First-principles data

LAK on r2SCAN geometries run on a-InGaO (In:Ga = 1:5), O atom (bonded to 2 In and 1 Ga; 2.81 Å from the defect) at an O vacancy holding one H (charge -1; as H on metal; the missing O was bonded to 3 Ga; nearest metals Ga at 2.0 Å, Ga at 2.2 Å, Ga at 2.2 Å, Ga at 3.4 Å and In at 3.5 Å) (remark: such values missed their lab check; a learned potential made the glass; it may ionize in a larger cell; metals trap two of the electrons, and in HSE06 such forms are almost never as stable as charge +1) finished: ¹⁷O quadrupolar coupling constant C_Q = 4.96 MHz
r2SCAN+rVV10 run on RuAl(110) (clean surface), surface Al atom (bonded to 6 Ru and 3 Al, and to Ru of the adsorbate; 0.2 Å below the adsorbate-free surface's top heavy atom; one of 2 alike) beside intact adsorbed (benzene)(1,3-cyclohexadiene)ruthenium, at a coverage of 1.00/nm² (remark: partly dissociated, with a bond stretched by over 18%; at best metastable, as a reacted form is lower) finished: minimum Al–Ru bond length = 2.43 Å, Al-Ru bond length (max) = 2.61 Å, Al-Al bond length (min) = 2.78 Å, maximum Al–Al bond length = 2.95 Å, r(Al_surf–Ru_ads) = 2.58 Å
r2SCAN run on ordered Hf0.5Zr0.5O2 (space group Pc), vacant O site neighboring interstitial H, on the O sublattice with 2 Hf and 1 Zr neighbours, average bond length 2.11 Å, total magnetization 1 μB for q = +2 and 0 μB for q = +1, in a metastable structure at q = +1 (remark: one charge is never the lowest (negative U); the pair isn't bound at some charges; the host also self-traps holes; such barriers missed their lab check, and real ones can be far lower) finished: classical hole capture barrier at charge +1 from the configuration coordinate diagram = 1.67 eV, Marcus barrier for hole capture in charge state +1 = 1.91 eV
HSE06 on r2SCAN geometries run on amorphous mixed oxide of indium, gallium and zinc in the atomic proportions 1:2:1, Zn atom (bonded to 4 O; 2.88 Å from the defect) at interstitial H (charge -1; as H on metal; nearest metals Zn at 1.6 Å, Zn at 1.8 Å, Zn at 2.9 Å, In at 3.3 Å and Ga at 3.5 Å) (remark: such values missed their lab check; a learned potential made the glass; usually not the lowest form at this charge; includes a lasting rearrangement of the glass; the sign means little, as η is near 1) finished: ⁶⁷Zn quadrupole coupling C_Q (eQV_zz/h) = 21.3 MHz
LAK on r2SCAN geometries run on amorphous mixed oxide of indium, gallium and zinc in the atomic proportions 2:1:2, O atom (neighbours Ga at 1.83 Å (which has 3 O), Zn at 1.96 Å (4 O), In at 2.12 Å (5 O); 3.17 Å from the defect) at an O vacancy holding one H (charge 0; as H on metal; the missing O was bonded to 2 Ga and 1 Zn; nearest metals Ga at 1.7 Å, Zn at 1.9 Å, Ga at 2.3 Å, Zn at 3.0 Å and In at 3.4 Å) (remark: a learned potential made the glass; it may ionize in a larger cell; this form is never the stable one in HSE06) finished: Ns↑ − Ns↓ in the atom's PAW sphere = 0.007 electrons, on-site p spin magnetisation within the PAW radius = 0.047 electrons
rev-vdW-DF2 run on atomic O on the Al-terminated γ-TiAl(110) surface, indices of the four-atom cell, the most weakly bound atom of an adsorbed layer of 10.2 O atoms/nm² (7 per cell), with the others left on the surface, most stable site finished: maximal host-lattice displacement u_max produced jointly by all O atoms in the cell = 0.48 Å, energy cost of the host-lattice distortion caused by all O atoms in the cell together = 1.65 eV
r2SCAN run on Cu2O (space group Pn-3m), Cl on O's site next to Na on Cu's site, charge +1, atom: Cl with 3 Cu at 2.11 to 2.18 Å and 1 Na at 2.51 Å, part of the defect finished: net Bader charge on Cl in the ground state = -0.57 e
binary-encounter-Bethe (BEB) theory on G0W0 levels//ωB97X-D3(BJ) run on gaseous BMe(OMe), name: methoxo(methyl)boron (remark: not checked against measurements) finished: Maxwellian EII rate coefficient at kT_e = 2 eV = 3.8e-16 m³/s, Maxwellian EII rate coefficient at kT_e = 3 eV = 2.3e-15 m³/s, Maxwellian EII rate coefficient at kT_e = 5 eV = 1.3e-14 m³/s, Maxwellian EII rate coefficient at kT_e = 10 eV = 6.7e-14 m³/s
rev-vdW-DF2 run on α-cristobalite SiO2(101) slab bearing 4.9 single silanols (≡Si-OH) per square nanometer of surface, band of the Hf-N stretch of NH2 bonded to Hf (mixed with the rock of NH2 bonded to Hf; one mode per cell) at the reacting site after the step O-HfI3* + NH3 → O-HfI2(NH2)* + HI (earlier: HfI4 binds at O-H and loses I as HI), slab model with a cell area of 1.6 nm² (remark: such values missed their lab check in r2SCAN+rVV10; the product may have lower forms) finished: harmonic frequency = 581 1/cm
r2SCAN with a full core hole run on a-GaZnO (Ga:Zn = 1:2), O atom (neighbours Ga at 1.83 Å (which has 4 O), Zn at 1.91 Å (4 O), Zn at 1.91 Å (4 O)), defect-free, quenched sample 7, rearranged to a lower-energy structure, broadened by 1 eV, energy axis aligned to the experimental ZnO peak (remark: not checked against measurements; a learned potential made the glass) finished: O K-edge XAS peak cross-section (1st of 5 peaks) = 0.85 Mb, O K-edge absorption cross section at the 2nd of 5 peaks = 0.90 Mb, σ_peak (O K-edge XAS, peak 3 of 5) = 0.97 Mb, O K-edge NEXAFS peak height (absolute cross section, 4th of 5 peaks) = 0.71 Mb, O K-edge NEXAFS peak height (absolute cross section, 5th of 5 peaks) = 0.41 Mb
rev-vdW-DF2 run on clean (-111) surface of ZrO2 in the monoclinic phase, band of the antisymmetric C-H stretch of CH3 bonded to N (the higher in wavenumber of 2 such; one mode per cell) at the reacting site after the step SiMe3(NMe2) → SiMe3* + NMe2*, slab model with a cell area of 1.3 nm² (remark: not checked against measurements; the product may have lower forms) finished: infrared intensity I⊥ (per cell, field perpendicular to the surface plane) = 3.2 km/mol
HSE06 run on sapphire (Al2O3), Cl atom occupying an O lattice site neighboring a Ga atom occupying an Al lattice site, charge 0, spin 1/2, about C1 symmetry, nucleus: O with 3 Al at 1.81 to 1.93 Å and 1 Ga at 1.90 Å, 1.9 Å from the atom with the most spin (remark: this charge is never the stable one) finished: ¹⁷O HFC principal value Aii (lowest in magnitude) = -136 MHz, principal component of A(¹⁷O) with the second-largest magnitude = -136 MHz, oxygen-17 hyperfine interaction tensor eigenvalue farthest from zero = -194 MHz, core-polarisation term of the isotropic ¹⁷O HFCC = 13.6 MHz